| Crystal | Space group | Case | Functional | Remark | Highest optical phonon frequency at Γ [cm⁻¹] |
|---|---|---|---|---|---|
| B2AsN | No. 115 | biaxial ε∥ = +0.5%, (001) plane | GFN1-xTB (tight binding) | without LO-TO splitting | 850 |
| LaSc3S4 | Pm-3m | +1.5% biaxial strain in the (001) plane | r2SCAN meta-GGA | without LO-TO splitting | 383 |
| TiSi4C5 | No. 44 | - | r2SCAN meta-GGA | without LO-TO splitting | 865 |
| Ge2BiSbSe5 | No. 160 | - | rVV10 | without LO-TO splitting | 200 |